CoCuAl(110) (F-43m, no. 216), 3.9 Å film
functional: LDA
remark: doubtful: it includes the strain energy of another functional's geometry
specific surface energy: 1.58 J/m^2

ordered SnS0.5Se0.5(11-20) (R-3m, no. 166), 4.1 Å film
functional: GGA-PBEsol
specific surface energy: 0.21 J/m^2

NbVC(010) (P2_1/m, no. 11), 6.0 Å film
functional: SevenNet-0 (machine-learned potential)
specific surface energy: 2.76 J/m^2

LaPd2In(10-10) (P6_3/mmc, no. 194), 4.0 Å film
functional: r²SCAN
remark: doubtful: it includes the strain energy of another functional's geometry
specific surface energy: 1.32 J/m^2